Computed values

HfTiS4 (space group C2/c) by rVV10 => formation energy -1.56 eV atom⁻¹